Calculated properties

We ran r2SCAN+rVV10 on Sn<sub>3</sub>CdAt<sub>8</sub> [Pm] and found that its E<sub>form</sub> is -0.66 eV/atom.
When In<sub>2</sub>CuPd<sub>3</sub> [P4/mmm] is calculated with BEEF-vdW (remark: doubtful: it includes the strain energy of another functional's geometry), the E<sub>form</sub> is -0.36 eV/atom.
When SnPd<sub>2</sub>Sc [P6<sub>3</sub>/mmc] is calculated with hybrid DFT (HSE06) (remark: doubtful: it includes the strain energy of another functional's geometry), the E<sub>form</sub> is -1.00 eV/atom.
We ran DFT (r2SCAN) on RhKCs<sub>2</sub>F<sub>6</sub> [Fm-3m] and found that its E<sub>form</sub> is -2.66 eV/atom.
We ran DFT (PBEsol) on WTiSi2 [Pmn21] and found that its E<sub>form</sub> is -0.46 eV/atom.
We ran MACE-MPA-0 (machine-learned potential) on PtNi<sub>4</sub>Co<sub>2</sub>Mn [Fmm2] and found that its E<sub>form</sub> is -0.06 eV/atom.
When Ta<sub>2</sub>PtSe<sub>6</sub> [C2/m] is calculated with optPBE-vdW (remark: doubtful: it includes the strain energy of another functional's geometry), the E<sub>form</sub> is -0.66 eV/atom.
We ran optB88-vdW on Ni<sub>5</sub>Ta [C2/m] (remark: doubtful: it includes the strain energy of another functional's geometry) and found that its E<sub>form</sub> is -0.26 eV/atom.
When IrP<sub>2</sub> [P2<sub>1</sub>/c] is calculated with N12, the E<sub>form</sub> is -0.74 eV/atom.
When Sn3S5Se [P31m] is calculated with r2SCAN+D3(BJ), the E<sub>form</sub> is -0.57 eV/atom.
When Nb<sub>4</sub>Hf<sub>2</sub>C<sub>3</sub> [C2/m] is calculated with hybrid DFT (HSE06), the E<sub>form</sub> is -0.69 eV/atom.
When Fe<sub>5</sub>SiGe<sub>2</sub> [I4/mmm] is calculated with DFT (PBEsol), the E<sub>form</sub> is -0.25 eV/atom.